First-principles data

According to LDA, Mn2SbAs [P-6m2] has a magnetic moment of 1.4 μ_B/atom.
At the PBE+U level, Zr2NiO5 [Cmcm] shows a magnetic moment of 0.0 μ_B/atom.
According to r²SCAN, V2ZnAg2F14 [C2/m] has a magnetic moment of 0.0 μ_B/atom.
According to GGA-PBEsol, Co2Fe3O5 [R-3m] has a magnetic moment of 1.8 μ_B/atom.